Calculated properties

- YTiN2 [R-3m]: r²SCAN, for the best-conducting or the mean polarisation (remark: above a zero of ε1 at 1.97 eV that is too damped to count) E_pl of the lowest plasmon mode (best-conducting or average polarization) 14.07 eV
- manganese iridium selenide MnIr2Se4 [Fd-3m]: r2SCAN mean linear thermal expansion coefficient at 300 K within the full quasi-harmonic approximation (r2SCAN) 6.4 ×10⁻⁶ K⁻¹, degree of cancellation of the positive thermal expansivity contribution by negative-γ phonon modes at T = 300 K (r2SCAN meta-GGA) 3 %
- (0001)-oriented TlGe2PTe4 surface [R3m]: r2SCAN (remark: perhaps lowered by a distortion) surface energy σ 0.21 J m-2
- beta-PtO2 [Pnnm]: r²SCAN+U mean atomic volume 10.7 A^3/atom
- calcium telluride CaTe2 [Pa-3], (210) surface: r²SCAN+rVV10 surface energy σ 0.56 J m-2
- Sc3As2Se [Immm]: r2SCAN mean atomic volume 20.5 A^3/atom
- baryte (barium sulfate): HSE06 calculated direct band gap 8.31 eV
- NbGe2 [Fddd]: r2SCAN E_form -0.30 eV per atom; vs experimental value: NbGe2 (hexagonal, P6222): formation enthalpy -87.1 kJ/mol, or -0.301 eV/atom (298 K, derived from disproportionation temperature and thermodynamic data)
- AgAuInAlTe4 [I-4], temperature: 300, mass of: Al, mass: 69.7: Boltzmann equation in r²SCAN+rVV10, with Al's mass set to 69.7 mean relative phonon linewidth at 300 K (BTE, r2SCAN, one element's mass changed) 9.87 %
- intermetallic La2YMg2 [I4/mmm]: r2SCAN E_form -0.09 eV per atom
- MgAl3SiP5 [C222]: r²SCAN+rVV10 E_form -0.61 eV per atom
- SrAl4C2N2 [P4_2/m]: HSE06 calculated band gap 2.09 eV
- intermetallic Re3CoIr [Cmcm]: HSE06 calculated band gap 0.00 eV
- P-phase NaNbO3 [Pbcm]: r2SCAN magnetic moment per atom 0.00 μB per atom
- lanthanum dysprosium oxide (LaDyO3) [P3m1]: r2SCAN (remark: 4f moments left out) magnetic moment per atom 0.00 μB per atom
- intermetallic CaYIr4 [F-43m]: r2SCAN crystallographic density D_x 13.97 g/cc, energy above the convex hull of competing phases -2 meV atom⁻¹, E_coh per atom 6.49 eV per atom, density of states at the Fermi level 0.89 per eV per atom
- ScGeO [P4/nmm]: PBEsol mean atomic volume 15.3 A^3/atom
- zirconium oxide Zr2O [Pnnm]: phonons alone in r²SCAN, at 300 K r2SCAN electron mean free path at 300 K 6.6 nm
- HfTi2Nb4Mo [R3m], (01-15) surface: r2SCAN surface energy σ 2.27 J m-2
- (110)-oriented Tl2ZrTa2WO11 surface [P-1]: r2SCAN surface energy σ 0.94 J m-2
- CsDySb2Te5 [Pnma]: r²SCAN+rVV10 mean atomic volume 37.3 A^3/atom
- Sc2TiO5 [Cmc21]: r2SCAN hydrostatic piezoelectric charge coefficient 0.2 pC/N, minimum principal strain per unit electric field along the polar axis -0.1 pC/N, max. piezoelectric shear coefficient d_shear 2.3 pC/N, highest piezoelectric coupling k² for thickness-shear vibration 0.4 %
- Cs6Ta5ReOCl4F30 [P1], (111) surface: r²SCAN+rVV10 (remark: perhaps lowered by a distortion) surface energy σ 0.20 J m-2
- zircon-type tantalum borate, temperature: 300, grain: 20: Boltzmann equation in r²SCAN average lattice thermal conductivity at 300 K from the Boltzmann transport equation with r2SCAN 46.09 W m-1 K-1, minimum principal component of κ_ph(300 K) from the BTE at the r²SCAN level 43.12 W m-1 K-1, lattice thermal conductivity anisotropy ratio κ_max/κ_min at 300 K (BTE, r2SCAN) 1.21, average phonon linewidth-to-frequency ratio at 300 K from the Boltzmann transport equation with r2SCAN 0.65 %, off-diagonal fraction κ_OD/κ_L at 300 K (BTE, r2SCAN) 0.98 %, r2SCAN orientationally averaged lattice thermal conductivity κ_lat for 20 nm grains at 300 K 9 W m-1 K-1
- Mg4GeS5 [R-3m]: r2SCAN E_form -1.34 eV per atom
- Ge2SbTe2 [R3m]: r²SCAN+rVV10 magnetic moment per atom 0.00 μB per atom
- intermetallic LaNiBi [F-43m], temperature: 900, bands: hse06, carriers: electrons, doping: 19: strained cells' stresses (r²SCAN) longitudinal modulus used as AMSET input 130 GPa
- hafnium tantalum iron antimonide HfTa6Fe8Sb7 [R3]: r2SCAN largest atomic magnetic moment 2.43 μ_B, saturation magnetic polarisation J_s 0.00 T, energy of the lowest non-ferromagnetic order relative to the ferromagnetic state -25 meV per magnetic atom
- TlAlGeSiO6 [I41/a], (101) surface: r2SCAN E_vac − E_VBM 6.36 eV
- chromium titanium vanadium oxide CrTi2V2O8 [P1]: r²SCAN+U largest atomic magnetic moment 2.41 μ_B, energy of the lowest non-ferromagnetic order relative to the ferromagnetic state -42 meV per magnetic atom
- BaLuYTiO6 [Pc]: HSE06 calculated band gap 4.78 eV
- (311)-oriented sulvanite-type copper vanadium telluride surface: r2SCAN (remark: may be polar) surface energy σ 0.53 J m-2